Q: What does optB88-vdW//r²SCAN+rVV10 give for the reaction O-H* + Hf(NMe2)4 → O-Hf(NMe2)3* + HNMe2 (Hf(NMe2)4 = tetrakis(dimethylamido)hafnium) at a full inhibitor layer of trimethoxy(propyl)silane (bound by Si(nPr)(OMe)3 + H* → SiC5H13O2* + CH4O; 1.6 per nm²) on amorphous Ta$_{2}$O$_{5}$ surface with an OH density of 4.7 nm⁻² (1.27 nm² of surface per supercell) (remark: not checked against measurements; one patch of a glass that a learned potential made; other bonds change too; the slab has a lower form)?
A: The transition-state energy relative to the separated reactants is -1.61 eV, the reaction energy before product desorption, relative to the separated reactants is -2.21 eV and the overall energy change of reaction from isolated reactants to isolated products is -1.91 eV.

Q: What does optB88-vdW//r²SCAN+rVV10 give for the reaction Hf(OtBu)4 → C16H35HfO4* + H* (by C-H scission; Hf(OtBu)4 = tetrakis(tert-butoxo)hafnium) at a full inhibitor layer of butanal (bound by butanal → C4H7O* + ½ H2; 3.8 per nm²), less one molecule per cell, on bare (0001) face of ruthenium (1.57 nm² of surface per supercell) (remark: not checked against measurements)?
A: The transition-state energy relative to the separated reactants is -0.26 eV, the activation energy from the adsorbed state is 1.30 eV, the ΔE$_{TS}$, inhibited minus uninhibited surface, each at its best site is 1.46 eV and the reaction energy before product desorption, relative to the separated reactants is -0.86 eV.

Task: estimate the ωB97M-V//r²SCAN+rVV10 result for the reaction [C2H5O]* + Mo(NtBu)2(NMe2)2 → NMe2* + [C2H5O]Mo(NtBu)2(NMe2) (Mo(NtBu)2(NMe2)2 = bis(tert-butylimido)bis(dimethylamido)molybdenum) at a full inhibitor layer of ethanol (bound by EtOH + OH* → C2H5O* + H2O; 5.4 per nm²), less one molecule per cell, on amorphous Al2O3 with 7.2 OH per nm² (1.11 nm² cell) (remark: not checked against measurements; from a constrained structure, not a true saddle; one patch of a glass that a learned potential made; the constraint may raise the top; the slab has a lower form).
Answer: transition-state energy relative to the separated reactants 0.60 eV

Task: estimate the rev-vdW-DF2//r²SCAN+rVV10 result for the reaction WCl5 → WCl4* + Cl* at a full inhibitor layer of butanethiol (bound by BuSH → C4H9S* + ½ H2; 5.6 per nm²) on bare TiN(100) surface (1.78 nm² of surface per supercell) (remark: not checked against measurements; from a constrained structure, not a true saddle; the inhibitors move aside, over an unknown barrier; the reference layer relaxed to a lower form; the top may be a constrained point on the way into the layer).
Answer: transition-state energy relative to the separated reactants 2.20 eV and ΔE$_{TS}$, inhibited minus uninhibited surface, each at its best site 6.45 eV

Task: estimate the optB88-vdW//r²SCAN+rVV10 result for the reaction [C4H9O3P]H* + HfCl4 → [C4H9O3P]HfCl3* + HCl at a full inhibitor layer of butylphosphonic acid (bound by BuPO3H2 + OH* → PC4H10O3* + H2O; 5.6 per nm²) on Cu$_{2}$O(100) with 5.6 bridging OH per 100 Å² (model for the native oxide on copper) (1.43 nm² of surface per supercell) (remark: not checked against measurements; from a constrained structure, not a true saddle).
Answer: transition-state energy relative to the separated reactants 4.07 eV and activation energy from the adsorbed state 4.49 eV

Task: estimate the optB88-vdW//r²SCAN+rVV10 result for the reaction Ru(EtCp)2 → C14H17Ru* + H* (by C-H scission; Ru(EtCp)2 = bis(ethylcyclopentadienyl)ruthenium) at a full inhibitor layer of acetic acid (bound by AcOH + OH* → C2H3O2* + H2O; 5.7 per nm²) on wurtzite CoO(0001) with 5.7 bridging OH per nm² (a model of cobalt's native oxide) (1.40 nm² cell) (remark: not checked against measurements; a higher saddle may lie on the way; this method nearly closes the oxide's gap).
Answer: transition-state energy relative to the separated reactants 1.83 eV, activation energy from the adsorbed state 2.66 eV and ΔE$_{TS}$, inhibited minus uninhibited surface, each at its best site 1.86 eV

Task: estimate the ωB97M-V//r²SCAN+rVV10 result for the reaction O-[C3H9Si]* + HfI4 → O-HfI3* + [C3H9Si]I at a full inhibitor layer of (dimethylamino)trimethylsilane (bound by SiMe3(NMe2) + H* → SiC3H9* + C2H7N; 2.8 per nm²) on amorphous SiO$_{2}$ surface with an OH density of 4.1 nm⁻² (1.45 nm² of surface per supercell) (remark: not checked against measurements; one patch of a glass that a learned potential made; the slab has a lower form).
Answer: transition-state energy relative to the separated reactants 1.19 eV, activation energy from the adsorbed state 1.75 eV, reaction energy before product desorption, relative to the separated reactants -0.51 eV and overall energy change of reaction from isolated reactants to isolated products -0.57 eV

Task: estimate the r²SCAN+rVV10 result for the reaction Si-O + H2O → Si-OH + H-O of one molecule with one Si-O bond in Si$_{40}$O$_{40}$N$_{18}$C$_{10}$H$_{14}$ model of amorphous SiOCN with 11 at.% hydrogen (at a representative 1.63 Å Si–O bond, attacked Si coordinated by 2 O, 1 N and 1 C, leaving O by 2 Si, Si–O–Si angle 126°) (remark: barely checked against measurements; the glass is a bond-switching model; probably about 0.2 eV too low, to judge by coupled cluster on molecules; the attacked bond doesn't fully break).
Answer: TS energy (relative to the isolated molecule and bare glass) 1.27 eV and energy barrier relative to the most stable pre-reaction complex at the bond 2.07 eV

Task: estimate the r²SCAN+rVV10 result for the reaction Si-O + H2O → Si-OH + H-O of one molecule with one Si-O bond in non-crystalline ZrSiO$_{4}$ (mean from a sample of 3 typical bonds) (remark: barely checked against measurements; a learned potential made the glass; probably about 0.2 eV too low, to judge by coupled cluster on molecules; the search is unsure in glasses with a metal; at some sites the attacked bond doesn't fully break; at some sites a higher saddle may lie on the way; at some sites the H passes by way of another atom).
Answer: TS energy (relative to the isolated molecule and bare glass) 1.09 eV

Task: estimate the r²SCAN+rVV10 result for the reaction [C2H3O2]* + Hf(NO3)4 → NO3* + [C2H3O2]Hf(NO3)3 at a full inhibitor layer of acetic acid (bound by AcOH + NH2* → C2H3O2* + NH3; 4.3 per nm²), less one molecule per cell, on amorphous Si$_{3}$N$_{4}$ surface with 4.3 NH$_{2}$ nm⁻² and 4.3 NH nm⁻² (1.16 nm² of surface per supercell) (remark: not checked against measurements; from a constrained structure, not a true saddle; its edge-sharing tetrahedra may be unusually reactive; one patch of a glass that a learned potential made; the slab has a lower form).
Answer: transition-state energy relative to the separated reactants 0.72 eV and activation energy from the adsorbed state 2.20 eV

Task: estimate the optB88-vdW//r²SCAN+rVV10 result for the reaction [CH2O3S]H* + RuO4 → [CH2O3S]ORuO2(OH)* at a full inhibitor layer of methanesulfonic acid (bound by MeSO3H → CH3SO3* + ½ H2; 5.4 per nm²) on bare (111) face of copper (1.48 nm² of surface per supercell) (remark: not checked against measurements; an unconfirmed saddle; the reference layer relaxed to a lower form).
Answer: transition-state energy relative to the separated reactants 0.80 eV

Q: What does optB88-vdW//r²SCAN+rVV10 give for the reaction [CH3S]* + MoCl5 → Cl* + [CH3S]MoCl4 at a full inhibitor layer of methanethiol (bound by MeSH → CH3S* + ½ H2; 8.1 per nm²), less one molecule per cell, on bare (110) face of tungsten (1.48 nm² of surface per supercell) (remark: not checked against measurements; from a constrained structure, not a true saddle; the products lie above the transition state; the reference layer relaxed to a lower form)?
A: The transition-state energy relative to the separated reactants is -0.62 eV.

Q: What does optB88-vdW//r²SCAN+rVV10 give for the reaction [C4H9O]* + Ru(tmm)(CO)3 → [C4H9O]Ru(tmm)(CO)2* + CO (Ru(tmm)(CO)3 = tricarbonyl(trimethylenemethane)ruthenium) at a full inhibitor layer of butanal (bound by butanal + H* → C4H9O*; 3.0 per nm²) on hydroxylated m-ZrO$_{2}$($\bar{1}$11), bridging OH coverage 4.5 nm⁻² (1.33 nm² of surface per supercell) (remark: not checked against measurements; an unconfirmed saddle)?
A: The transition-state energy relative to the separated reactants is 1.31 eV and the activation energy from the adsorbed state is 2.07 eV.

Task: estimate the r²SCAN+rVV10 result for the reaction Si-O + HF → Si-F + H-O of one molecule with one Si-O bond in boron-doped amorphous silica (4 B per 15 Si, Si$_{30}$B$_{8}$O$_{72}$ supercell) (breaking one 1.63 Å bond, chosen for its low saddle-point energy, between an attacked Si with 4 O ligands and a leaving O linking 2 Si at an angle of 133°) (remark: barely checked against measurements; the glass is a bond-switching model; probably about 0.2 eV too low, to judge by coupled cluster on molecules).
Answer: TS energy (relative to the isolated molecule and bare glass) 0.54 eV and energy barrier relative to the most stable pre-reaction complex at the bond 1.10 eV

Q: What does HSE06-D3(BJ)//r²SCAN+rVV10 give for the reaction O-H* + Ru(tmm)(CO)3 → O-Ru(CO)3(tmm·H)* (Ru(tmm)(CO)3 = tricarbonyl(trimethylenemethane)ruthenium) at a full inhibitor layer of butylphosphonic acid (bound by BuPO3H2 + OH* → PC4H10O3* + H2O; 3.4 per nm²) on amorphous TiO2 with 4.1 OH per nm² (1.46 nm² cell) (remark: not checked against measurements; from a constrained structure, not a true saddle; one patch of a glass that a learned potential made)?
A: The transition-state energy relative to the separated reactants is 5.24 eV, the activation energy from the adsorbed state is 5.99 eV and the ΔE$_{TS}$, inhibited minus uninhibited surface, each at its best site is 5.02 eV.

Q: What does r²SCAN+rVV10 give for the reaction Si-CH3 + CH3OH → Si-OCH3 + CH4 of one molecule with one Si-CH3 bond in a-SiCN:H with 39 at.% H (modeled as Si$_{36}$N$_{22}$C$_{28}$H$_{54}$) (for one 1.87 Å Si–C bond selected for low transition-state energy, attacked Si coordinated by 2 N and 2 C, leaving C by 3 H and 1 Si, at 109°, 110° and 114° to the breaking bond) (remark: barely checked against measurements; the glass is a bond-switching model; probably about 0.2 eV too low, to judge by coupled cluster on molecules)?
A: The TS energy (relative to the isolated molecule and bare glass) is 1.23 eV and the energy barrier relative to the most stable pre-reaction complex at the bond is 1.63 eV.